First-principles data

| Crystal | Symmetry | Functional | Density [g/cm³] | E_compound − E_competing phases [meV per atom] | E_coh per atom [eV/atom] |
|---|---|---|---|---|---|
| orthorhombic ordered Na0.5Li0.5AgTe | Pmn2_1, orthorhombic | r2SCAN+rVV10 | 5.89 | 37 | 2.95 |